First-principles data

| Compound | Symmetry | System | Functional | Remark | Result |
|---|---|---|---|---|---|
| galena (PbS) | Fm-3m | interstitial As, with the pure elements as reservoirs | HSE | a lower state may be missing; the guest may have taken a host atom's site; not checked against measurements | E_f(q = +3, E_F = E_VBM) 1.69 eV |
| clean θ-TaN(0001) slab terminated in Ta | - | ordered monolayer of the carboxylic acid C13H26O2 (R-COOH → RCOO* + ½ H2, R = dodecyl), 5.38 molecules per nm², 2 per cell | rev-vdW-DF2 | this kind of calculation missed its lab check; such changes were mostly too negative; a carboxylate has bent over, and binds through its carbon too | work function difference (coated minus uncoated) -1.69 eV |
| h-BN | P63/mmc | C on B's site next to a vacancy of B, at the measured lattice, charge -2, C1 symmetry, local vibrational mode: the only one, mainly a stretch of N-C | r²SCAN | - | harmonic frequency 1639 1/cm; harmonic frequency with ¹³C substituted for ¹²C at the defect C atom 1612 1/cm; harmonic LVM frequency for ¹⁵N instead of ¹⁴N at one nitrogen located 1.28 Å from the defect carbon 1620 1/cm |
| C | Fd-3m | Ti on C's site at the Lomer edge dislocation, Burgers vector 1/2⟨110⟩, line along ⟨110⟩, glide plane (001), core structure: 5/7 ring, one defect per 10.1 Å of line | r²SCAN | not checked against measurements; the crystal between the cell's cores is strongly sheared | core-site defect level (0/-1) above bulk E_v 2.37 eV; core-site defect level (-1/-2) above bulk E_v 3.44 eV; Fermi level above the bulk VBM at which the defect in the bulk changes between charge states 0 and -1 3.73 eV |
| the reaction CoCl2* → CoCl* + Cl* on Al/Co-terminated CoAl(110) precovered with 6.6 CH3 per nm² | - | 0.91 nm² cell | harmonic transition-state theory on rev-vdW-DF2 | this method missed its lab check on clean surfaces' barriers | common logarithm of the rate constant of the back reaction in s⁻¹ per site, at 300 °C and unit coverages 6.3; log10 of the probability of reaction per impinging gas molecule at 300 °C, provided the layer does not block it 0.0 |
| single Au adatom on Cu(110) with both in-plane lattice constants reduced by 1.5% | - | - | transition-state theory on PBEsol with r2SCAN+rVV10's prefactor | not checked against measurements | surface-diffusion hop rate per path, lowest-barrier direction, 25 °C 97000 s⁻¹; surface-diffusion hop rate per path, lowest-barrier direction, 100 °C 2.7e+06 s⁻¹; surface-diffusion hop rate per path, lowest-barrier direction, 250 °C 1.2e+08 s⁻¹; surface-diffusion hop rate per path, lowest-barrier direction, 400 °C 1e+09 s⁻¹ |
| the gas-phase silylation IrCl(CO)3 + SiHCl3 → Ir(SiCl3)(CO)3 + HCl | - | - | ωB97M-V//ωB97X-D3(BJ) | not checked against measurements | ΔH_TS (298 K, singlet, step 2 of 2, vs. separated reactants) 40.7 kJ mol⁻¹ |
| shorted FeCAP made of (001)-oriented Pca21 Hf0.5Zr0.5O2 and (111)-oriented, titanium-terminated TiN electrodes | - | 8 cation planes thick, ordered alloy, rock-salt TiN strained to fit the film, abrupt single-domain model, polarization counted from cubic fluorite, with Zr in place of all the outermost cations at its top interface, at the bottom electrode | RPBE on r2SCAN+rVV10 geometries | the same calculation in r2SCAN+rVV10 missed its lab check; electrons in the film probably pin an interface's barrier; includes any change in the interface's bonding | Δφ_Bn on switching P from pointing toward the electrode to pointing away from it 0.42 eV |
| IrSi | #62 | Au substitutional on Ir (AuIr) | r²SCAN | not checked against measurements | defect formation energy of dissolved Au, chemical potentials fixed by bulk Au and bulk Ir 1.13 eV |
| aqueous-phase reaction between HF and SiH2(NH2)(SiH3) forming SiH2F(NH2) and SiH4 | - | undissociated molecules at 1 mol/L in pure water, no explicit solvent | ωB97M-V/SMD//B3LYP-D4 | checked against only a few measurements; the continuum hydrates HF too weakly | Δ_rG(25 °C) -156.1 kJ mol⁻¹; electronic reaction energy -151.7 kJ mol⁻¹ |
| monoclinic HfO2(001) on amorphous SiO2 | - | Si atom (bonded to 3 O at 1.55 Å; 2.1 Å from the defect's centre; 6.0 Å into the amorphous SiO2 from the interface) at an O vacancy (charge +2; 6.2 Å into the amorphous SiO2 from the interface) in a stack | HSE06 ΔSCF | atoms' shifts narrowly missed their lab check; one small model of the interface; includes a wider rearrangement of the stack; atoms move off their sites; the frozen core made Si's shifts 12% too large in test molecules; not converged with the cell's size | XPS binding-energy shift of Si 2p from the same atom's defect-free value 2.59 eV |
| AlN | #186 | Cd replacing Al at a mixed edge–screw threading dislocation with an a+c Burgers vector, Burgers vector 1/3⟨11-23⟩, line along [0001], glide plane (1-100), lowest core structure found, one defect per 10.0 Å of line | HSE06 on r2SCAN geometries | not checked against measurements | ground-state charge of the core-segregated defect with E_F at the middle of the band gap -1 e; equilibrium charge state q in the bulk for E_F = E_VBM + E_g/2 -1 e; core-site defect level (0/-1) above bulk E_v 1.89 eV; Fermi level above the bulk VBM at which the defect in the bulk changes between charge states +1 and 0 0.31 eV; Fermi level above the bulk VBM at which the defect in the bulk changes between charge states 0 and -1 1.01 eV |
| Ga2O3 with an amorphous structure | - | Ga atom (bonded to 5 O at 1.86 to 2.04 Å), defect-free, quenched sample 7 | LAK on r2SCAN geometries | such values missed their lab check; a learned potential made the glass | ⁷¹Ga NMR quadrupolar coupling parameter C_Q -27.3 MHz |
| rhombohedral BaTiO3 | - | Bi substitutional on Ba (BiBa) | DD-RSH-CAM | - | minimum Bi–O interatomic distance in charge state +1 2.23 Å; magnitude of the Bi displacement from its lattice site for defect charge +1 0.62 Å; minimum Bi–O interatomic distance in charge state 0 2.23 Å; magnitude of the Bi displacement from its lattice site for defect charge 0 0.63 Å |
| α-cristobalite SiO2(101), 2.4 nm⁻² OSiMe3 + 2.4 nm⁻² OH | - | recoil ejection of OH from the surface, kick along the outward normal to the group OH as a whole, which has 1 O-Si bond to the surface and whose O lies 4.38 Å below the highest atom, 1.63 nm² cell at 0 K | r²SCAN | - | length of the O-Si bond anchoring it to the surface prior to recoil 1.62 Å; d(O-H) within the group, prior to the kick 0.96 Å; Q_Bader(group) before recoil -0.80 e; net Bader charge of the kicked oxygen atom prior to recoil -1.48 e; average Bader charge on the bonded Si neighbours prior to recoil 3.22 e |
| amorphous In-Ga-Zn oxide (In:Ga:Zn = 1:4:1) | - | In atom (bonded to 6 O; 2.63 Å from the defect) at interstitial H (charge +1; as a hydroxyl; nearest metals Zn at 2.5 Å, Ga at 2.6 Å, In at 2.6 Å, Ga at 2.8 Å and Ga at 2.8 Å) | HSE06 on r2SCAN geometries | such values missed their lab check, which had only other elements; a learned potential made the glass; includes a lasting rearrangement of the glass | ¹¹⁵In quadrupole coupling C_Q (eQV_zz/h) 379 MHz |
| gaseous AlH(NEtMe2) | - | name: (ethyldimethylamine)hydridoaluminium | binary-encounter-Bethe (BEB) theory on G0W0 levels//ωB97X-D3(BJ) | not checked against measurements | total electron ionization cross section at 8 eV 0.936 Å²; total electron ionization cross section at 10 eV 2.12 Å²; total electron ionization cross section at 12 eV 3.29 Å²; total electron ionization cross section at 15 eV 5.29 Å²; total electron ionization cross section at 20 eV 9.27 Å²; total electron ionization cross section at 30 eV 14.7 Å² |
| Se-doped BAs (F-43m, 3.12% of As sites substituted, 1.1×10²¹ cm⁻³) | - | periodic array of neutral dopants, at the undoped r2SCAN lattice, no spin-orbit coupling | r²SCAN | not checked against measurements | free electrons per dopant 1 |
| reaction of H3PO4 with SiF3–N(CH3)SiH3 (model compound for SiCN) that cleaves the Si–N linkage in aqueous solution | - | 3 further explicit waters, etchant at 1 mol/L, an alternative to the lowest path found, associative path | r2SCAN-D4/SMD//B3LYP-D4 | this method missed its lab check; rough, as a constrained structure stands in for a saddle; ωB97M-V's Si-N barriers are far below those from measured etch rates | overall free-energy barrier ΔG‡ (25 °C, largest climb from the reactants or any earlier minimum) 43.2 kJ mol⁻¹ |
| zinc-blende GaP | F-43m | vacancy of P, net spin 1 μB at charge +2 and 0 μB at charge +1 | HISS | one charge is never the lowest (negative U); this method missed its lab check | double donor level (2+/1+) above E_v 0.40 eV; double donor level (2+/1+) below E_c 2.14 eV |
| HfB2 | P6/mmm | dissolved Pt, rich limits set by the pure elements or spontaneous vacancies, ignoring other compounds | RPBE on r2SCAN geometries | not checked against measurements; may not be converged with the cell's size; this route is in doubt | Q_int (equilibrium, Hf-rich, from the most stable site) 10.01 eV; Q_int (equilibrium, B-rich, from the most stable site) 9.92 eV |
| reaction of HF with Al(OH)F(H2O)–OAl(OH)2(H2O) (model compound for Al2O3) that cleaves the Al–O linkage in aqueous solution | - | 3 further explicit waters, etchant at 1 mol/L, a path on which the metal first binds the new group | r2SCAN-D4/SMD//B3LYP-D4 | this method missed its lab check; the metal has fewer neighbors than in many solids, so may react far more easily than its film; the metal may hold too few waters; ωB97M-V's barriers on metals are below measured ones; forms with a further bridge, which can be much lower, were left out | overall free-energy barrier ΔG‡ (25 °C, largest climb from the reactants or any earlier minimum) 45.9 kJ mol⁻¹; log10 of the Eyring rate constant per bond (s⁻¹) at 25 °C and 1 M etchant 4.7 |
| 4H-SiC | P63mc | F on C's site next to P on C's site, 4H polytype, charge +1, spin 1/2, on the quasi-cubic site of C and the quasi-cubic site of C, about C1 symmetry, nucleus: Si with 3 C at 1.86 to 1.88 Å, with the most spin | HSE | the isotropic part lacks core polarization | isotropic hyperfine interaction with the ²⁹Si nucleus -384 MHz; anisotropic ²⁹Si hyperfine constant b (A∥ = a + 2b) -55.0 MHz |
| short-circuited Pt(111)/wurtzite AlN(0001)/Pt(111) capacitor | - | 8 cation planes thick, fcc Pt strained to fit the film, abrupt single-domain model, with 1/3 H added for each outermost cation at its top interface, polarized toward the top interface | r2SCAN+rVV10 | not checked against measurements; an electrode reconstructed; an electrode reconstructed in the reference capacitor; includes any change in the interface's reconstruction | energy change from the stoichiometric interface, relative to H2 at 0 K, uncorrected 0.22 eV per H added |